When yttrium-site lanthanum (LaY) in AlB2-type YB$_2$ (1 in 8) is calculated with PET-MAD-S 1.6 (machine-learned potential), the energy of substitution is 1.33 eV.
When Bi substituting for Hf (next to 6 Se) in HfSeS [P-3m1] (1 in 12) is calculated with WC (remark: doubtful: it includes the strain energy of another functional's geometry), the energy of substitution is 4.09 eV.
We ran rVV10 on germanium-site boron (BGe) (site 2 of 3) in Ge$_3$Bi$_2$Te$_6$ [No. 8] (1 in 9) and found that its energy of substitution is 2.24 eV.
We ran SevenNet-l3i5 (machine-learned potential) on nickel-site palladium (PdNi) in FePt$_2$Ni [No. 123] (1 in 8) (remark: not the ground state) and found that its energy of substitution is 0.07 eV.
We ran GGA-PBE on Sn substituting for Al in ScAlIn2O6 [R3] (1 in 4) (remark: doubtful: it includes the strain energy of another functional's geometry) and found that its energy of substitution is 4.81 eV.
We ran GGA-PBEsol on zinc-site copper (CuZn) in ordered Cd$_{0.5}$Zn$_{0.5}$O [No. 156] (under -0.75% of biaxial strain in the (0001) plane (on the ordered crystal's own axes), 1 in 9) and found that its energy of substitution is 2.56 eV.
When boron-site oxygen (OB) in Mo$_3$B [No. 63] (1 in 6) is calculated with r²SCAN, the energy of substitution is -0.35 eV.
When hafnium-site tungsten (WHf) in ordered Hf$_{0.2}$Ti$_{0.8}$N [No. 166] (1 in 4) is calculated with SevenNet-0 (machine-learned potential), the energy of substitution is 3.52 eV.
When gallium-site tin (SnGa) in a sheet of GaAlO$_3$ (1 in 7) is calculated with AM05 (remark: doubtful: it includes the strain energy of another functional's geometry), the energy of substitution is 3.22 eV.
We ran GGA-PBE on platinum-site gold (AuPt) in SrPt$_2$ [No. 227] (1 in 16) and found that its energy of substitution is 0.41 eV.
When Sb substituting for Ge in GeSi2O6 [C2] (1 in 4) is calculated with r²SCAN (remark: doubtful: it includes the strain energy of another functional's geometry), the energy of substitution is 2.85 eV.
We ran SCAN on gallium-site germanium (GeGa) (site 2 of 4) in CdGa$_4$As$_4$Se [No. 8] (1 in 12) (remark: doubtful: it includes the strain energy of another functional's geometry) and found that its energy of substitution is 1.18 eV.
We ran DFT-LDA on aluminum-site silicon (SiAl) (next to 8 Al and 4 Cu) in Cu$_2$Al$_5$ [No. 2] (1 in 25) and found that its energy of substitution is 0.46 eV.
When arsenic-site tin (SnAs) in Tl$_3$AsO$_4$ [No. 173] (1 in 4) is calculated with AM05 (remark: doubtful: it includes the strain energy of another functional's geometry), the energy of substitution is 2.08 eV.
We ran GGA-PBEsol on lead-site tin (SnPb) in rock-salt PbSe (1 in 16) (remark: doubtful) and found that its energy of substitution is 0.22 eV.
When Al substituting for Sn in chalcopyrite BeSnAs2 [I-42d] (1 in 8) is calculated with GGA-PBEsol, the energy of substitution is -0.23 eV.
We ran PET-OMAD-S (machine-learned potential) on silicon-site boron (BSi) (site 2 of 4) in ordered Si$_{1.5}$Ge$_{0.5}$C [No. 25] (1 in 12) and found that its energy of substitution is 0.12 eV.
When selenium-site sulfur (SSe) (next to 2 Hf and 1 Sn) in HfSnSe$_4$ [No. 10] (1 in 16) is calculated with PET-OMat-S (machine-learned potential) (remark: doubtful: it includes the strain energy of another functional's geometry), the energy of substitution is -0.26 eV.
When sulfur-site chlorine (ClS) in NaCrS$_2$ [No. 166] (under -3% of biaxial strain in the (0001) plane, 1 in 14) is calculated with WC (remark: doubtful: it includes the strain energy of another functional's geometry), the energy of substitution is 0.39 eV.
When aluminum-site zinc (ZnAl) (site 1 of 3) in ordered In$_{0.25}$Al$_{0.75}$N [No. 156] (1 in 12) is calculated with GGA-PBEsol, the energy of substitution is 4.14 eV.
When aluminum-site tin (SnAl) (4-fold site) in ScAl$_3$C$_3$ [No. 194] (1 in 18) is calculated with r²SCAN, the energy of substitution is 2.86 eV.
When sulfur-site bromine (BrS) (next to 2 Pd and 1 Pt) in PtPdTe$_2$S$_2$ [No. 6] (1 in 8) is calculated with r2SCAN+D3(BJ) (remark: doubtful: the cell's symmetry or starting geometry may have kept it from a lower structure), the energy of substitution is 0.17 eV.
We ran PBE+D3 on Ba substituting for Rb in RbNaH2O2 [Pm] (1 in 6) (remark: doubtful: it includes the strain energy of another functional's geometry) and found that its energy of substitution is -1.47 eV.
We ran GGA-PBEsol on arsenic-site tin (SnAs) in PbAs$_2$O$_6$ [No. 162] (1 in 6) and found that its energy of substitution is 0.42 eV.